Q: What does r2SCAN-D4/SMD//B3LYP-D4 give for the oxidation of the Si-H bond in the SiGe cluster model SiH(GeH3)F-H by aqueous peracetic acid (stepwise oxidative pathway, 1 M etchant, 3 added explicit waters) (remark: this method missed its lab check)?
A: The Gibbs energy of activation at 25 °C taken as the largest increase from the reactants or any preceding minimum is 43.0 kJ/mol and the log10 of the per-bond transition state theory rate in s⁻¹ at 25 °C in 1 M etchant is 5.3.

Task: estimate the LC-ωPBE-D3(BJ)/SMD//B3LYP-D4 result for the hydrolytic scission of the Si–N linkage of Si(OH)3-NH2, a molecular model of silicon nitride, facilitated by F⁻ in aqueous medium (3 additional explicit water molecules, 1 M etchant, associative mechanism) (remark: this method missed its lab check; a lower path may exist; ωB97M-V's Si-N barriers are far below those from measured etch rates).
Answer: Gibbs energy of activation at 25 °C taken as the largest increase from the reactants or any preceding minimum 62.9 kJ/mol and log10 of the per-bond transition state theory rate in s⁻¹ at 25 °C in 1 M etchant 1.8

Q: What does r2SCAN-D4/SMD//B3LYP-D4 give for the aqueous cleavage of the Si-N bond of Si(OH)3-N(SiH3)2 (a cluster model of silicon nitride) by water (helped by HF) (3 further explicit waters, etchant at 1 mol/L, associative path) (remark: this method missed its lab check; ωB97M-V's Si-N barriers are far below those from measured etch rates)?
A: The Gibbs energy of activation at 25 °C taken as the largest increase from the reactants or any preceding minimum is 77.3 kJ/mol and the log10 of the per-bond transition state theory rate in s⁻¹ at 25 °C in 1 M etchant is -0.7.

Q: What does PBE0-D3(BJ)/SMD//B3LYP-D4 give for Si cluster model Si(SiH3)3-H undergoing Si-H oxidation by HOCl in water (one-step oxidation, [etchant] = 1 M, 3 extra explicit H2O) (remark: this method missed its lab check; B3LYP-D4 and ωB97M-V disagree, so the saddle may be misplaced)?
A: The Gibbs energy of activation at 25 °C taken as the largest increase from the reactants or any preceding minimum is 110.0 kJ/mol and the log10 of the per-bond transition state theory rate in s⁻¹ at 25 °C in 1 M etchant is -6.5.

Q: What does ωB97M-V/C-PCM//B3LYP-D4 give for the GeH2(OH)-SGeH3 + Br2 reaction in water (Ge–S bond oxidation, cluster model of GeS2) (1 M etchant, 3 extra explicit solvent waters, competing path to the lowest found, oxidation in multiple steps) (remark: this method missed its lab check; rough, as a constrained structure stands in for a saddle; the vibrations don't confirm a saddle)?
A: The Gibbs energy of activation at 25 °C taken as the largest increase from the reactants or any preceding minimum is 41.1 kJ/mol.

Q: What does r2SCAN-D4/SMD//B3LYP-D4 give for the oxidation of the Si-Si bond in the silicon cluster model Si(OH)3-SiH3 by H2O2 in aqueous solution (1 M etchant, 6 extra explicit solvent waters, competing path to the lowest found, oxidation in multiple steps) (remark: this method missed its lab check)?
A: The Gibbs energy of activation at 25 °C taken as the largest increase from the reactants or any preceding minimum is 57.0 kJ/mol.

Task: estimate the ωB97M-V/SMD//B3LYP-D4 result for the aqueous-phase scission of the Si-C linkage by HF2⁻ in the SiF3-CH3 cluster representing an organosilicate low-κ dielectric (6 additional explicit water molecules, 1 M etchant, associative mechanism) (remark: this method missed its lab check).
Answer: Gibbs energy of activation at 25 °C taken as the largest increase from the reactants or any preceding minimum 112.5 kJ/mol, log10 of the per-bond transition state theory rate in s⁻¹ at 25 °C in 1 M etchant -6.9 and Eyring log(k2/M⁻¹ s⁻¹) per bond at 25 °C and infinite dilution -6.9

Task: estimate the DLPNO-CCSD(T)/CBS//B3LYP-D4 plus ωB97M-V/SMD solvation result for the aqueous cleavage of the Si-N bond of Si(OH)3-NH2 (a cluster model of silicon nitride) by OH⁻ (1 further explicit water, etchant at 1 mol/L, associative path) (remark: this method missed its lab check; with so few waters the separated reactants lie too high, so the etchant seems too reactive; ωB97M-V's Si-N barriers are far below those from measured etch rates).
Answer: Gibbs energy of activation at 25 °C taken as the largest increase from the reactants or any preceding minimum 50.6 kJ/mol and log10 of the per-bond transition state theory rate in s⁻¹ at 25 °C in 1 M etchant 3.9

Q: What does PBE0-D3(BJ)/SMD//B3LYP-D4 give for Si cluster model SiH(SiH3)2-H undergoing Si-H oxidation by Cl2 in water (one-step oxidation, [etchant] = 1 M, 3 extra explicit H2O) (remark: this method missed its lab check)?
A: The Gibbs energy of activation at 25 °C taken as the largest increase from the reactants or any preceding minimum is 44.3 kJ/mol and the log10 of the per-bond transition state theory rate in s⁻¹ at 25 °C in 1 M etchant is 5.0.

Q: What does ωB97M-V/SMD//B3LYP-D4 give for Si–N bond cleavage in Si(OH)3-N(CH3)2 (a cluster model of SiCN) by OH⁻ in aqueous solution (microsolvated by 3 extra waters, 1 mol/L etchant, direct reaction without forming an adduct, not the most favorable path found) (remark: this method missed its lab check; ωB97M-V's Si-N barriers are far below those from measured etch rates)?
A: The Gibbs energy of activation at 25 °C taken as the largest increase from the reactants or any preceding minimum is 59.8 kJ/mol.

Task: estimate the ωB97M-V/C-PCM//B3LYP-D4 result for the aqueous Si(OH)3-OSi(OH)3 + F⁻ reaction (Si–O cleavage, SiO2 cluster model) (3 additional explicit water molecules, 1 M etchant, associative mechanism) (remark: this method missed its lab check).
Answer: Gibbs energy of activation at 25 °C taken as the largest increase from the reactants or any preceding minimum 54.6 kJ/mol and log10 of the per-bond transition state theory rate in s⁻¹ at 25 °C in 1 M etchant 3.2

Q: What does PBE0-D3(BJ)/SMD//B3LYP-D4 give for the aqueous cleavage of the Si-O bond of Si(OSiH3)2(CH3)-OSiH3 (a cluster model of a low-k organosilicate) by acetic acid (3 extra explicit H2O, [etchant] = 1 M, associative alternative to the lowest pathway found) (remark: this method missed its lab check)?
A: The Gibbs energy of activation at 25 °C taken as the largest increase from the reactants or any preceding minimum is 102.5 kJ/mol.

Q: What does ωB97M-V/C-PCM//B3LYP-D4 give for the Si(NH2)F2-N(SiH3)2 + H3PO4 reaction in water (Si–N bond breaking, silicon nitride cluster model) (3 extra explicit H2O, [etchant] = 1 M, associative alternative to the lowest pathway found) (remark: this method missed its lab check; ωB97M-V's Si-N barriers are far below those from measured etch rates)?
A: The Gibbs energy of activation at 25 °C taken as the largest increase from the reactants or any preceding minimum is 61.6 kJ/mol.

Task: estimate the LC-ωPBE-D3(BJ)/SMD//B3LYP-D4 result for H3PO4-assisted hydrolysis of the Si–N bond of SiH-NH at a corner of the Si4(NH)6 cage (silicon nitride cluster model, other corners H-terminated) in aqueous solution (3 additional explicit water molecules, 1 M etchant, associative mechanism) (remark: this method missed its lab check; rough, as its top isn't a saddle; ωB97M-V's Si-N barriers are far below those from measured etch rates).
Answer: Gibbs energy of activation at 25 °C taken as the largest increase from the reactants or any preceding minimum 14.0 kJ/mol and log10 of the per-bond transition state theory rate in s⁻¹ at 25 °C in 1 M etchant 10.3

Q: What does PBE0-D3(BJ)/SMD//B3LYP-D4 give for Si-Si scission by HF(aq) (Si model cluster: Si(OH)3-SiH3) (4 additional explicit water molecules, 1 M etchant, associative mechanism) (remark: this method missed its lab check)?
A: The Gibbs energy of activation at 25 °C taken as the largest increase from the reactants or any preceding minimum is 67.4 kJ/mol and the log10 of the per-bond transition state theory rate in s⁻¹ at 25 °C in 1 M etchant is 1.0.

Task: estimate the LC-ωPBE-D3(BJ)/SMD//B3LYP-D4 result for the aqueous cleavage of the Sn-O bond of Sn(OH)3-OSn(OH)2CH3 (a cluster model of a tin-oxo resist) by HF2⁻ (3 added explicit waters, c(etchant) = 1 mol/L, via initial addition of the new group to the metal) (remark: this method missed its lab check; another path, with a much lower barrier, may be taken instead; the metal has fewer neighbors than in many solids, so may react far more easily than its film; the metal may hold too few waters; ωB97M-V's barriers on metals are below measured ones; forms with a further bridge, which can be much lower, were left out).
Answer: Gibbs energy of activation at 25 °C taken as the largest increase from the reactants or any preceding minimum 39.1 kJ/mol and log10 of the per-bond transition state theory rate in s⁻¹ at 25 °C in 1 M etchant 5.9